PBEsol on r²SCAN geometries gives Ag migration by the vacancy mechanism in Ta (Im-3m) (on Ta's site, paired with a vacancy of Ta) (remark: the same calculation in r2SCAN missed its lab check on differences between solutes) an Ea for diffusion, equilibrium cv of 4.00 eV and a diffusion activation energy at constant vacancy concentration of 0.73 eV.

ωB97M-V//ωB97X-D3(BJ) gives the gas-phase ligand exchange Ta((CH3)3CN)(N(CH3)2)3 + Si2H6 → TaH((CH3)3CN)(N(CH3)2)2 + CH3N(CH3)SiH2SiH3 (remark: not checked against measurements) a molar reaction enthalpy ΔrH at T = 298 K of 47.8 kJ/mol, a free enthalpy of reaction ΔrG at 100 °C and 1 bar of 28.5 kJ/mol, a free enthalpy of reaction ΔrG at 200 °C and 1 bar of 23.5 kJ/mol, a free enthalpy of reaction ΔrG at 300 °C and 1 bar of 18.4 kJ/mol and a free enthalpy of reaction ΔrG at 400 °C and 1 bar of 13.4 kJ/mol.

r²SCAN-D4//PBE0-D3(BJ) predicts that the gas-phase reaction BH2(NH2) → BH2 + NH2 (remark: not checked against measurements) has a BDE_298 of 568.7 kJ/mol.

r²SCAN predicts that P2 Pd15 (R-3, #148) (r2SCAN structure) has a ⟨vF⟩ of 4.29 ×10⁵ m/s.

HSE predicts that a H interstitial defect in quartz (SiO2) (P3221, #154) (with the pure elements as reservoirs) (remark: not checked against measurements) has a ΔHf (EF = E_VBM + Eg/2) of 1.03 eV, a favoured charge state with the Fermi energy at the middle of the band gap of 1 e, an E_form at the VBM (q = +1) of -2.88 eV and an E_form at the VBM (q = -1) of 7.41 eV.

HSE06 ΔSCF on r²SCAN geometries gives a complex of a missing In atom and a Si dopant on an In site in bixbyite In2O3 (charge -2, on the In site with 6 O at 2.18 Å and the In site with 6 O at 2.13 to 2.23 Å, atom: In with 6 O at 2.07 to 2.41 Å, 3.3 Å from the defect) (remark: such values missed their lab check, which had only other elements) an In 3d binding energy shift with respect to the corresponding site in the pristine bulk of -0.73 eV and a ΔEB(In 3d) relative to the perfect-crystal In site average of -0.72 eV.

LAK on r²SCAN geometries predicts that an In atom (bonded to 5 O; 2.90 Å from the defect) at interstitial H (charge +1; as a hydroxyl; nearest metals Zn at 2.3 Å, In at 2.5 Å, Zn at 2.8 Å, In at 2.9 Å and Zn at 3.1 Å) in a-InGaZnO4 (cooling rate 270 K/ps) (remark: such values missed their lab check, which had only other elements; a learned potential made the glass) has a ¹¹⁵In NMR quadrupolar coupling parameter C_Q of -219 MHz.

LDA gives ZrO2 in the polar orthorhombic Pca2_1 structure with Ce replacing 6.25% of the cations, the dopants filling adjacent (001) cation planes of the polar phase in turn (stress-free, Zr30Ce2O64 cell, uniform polarization reversal with oxygen crossing the cation planes, through Pbcm) (remark: the same calculation in r2SCAN+rVV10 missed its lab check; real films switch at far lower fields) a forward intrinsic coercive field (maximum-slope estimate from the switching path) of 13.6 MV/cm and a theoretical intrinsic coercivity from the steepest slope of the polarization-reversal path, backward of 13.6 MV/cm.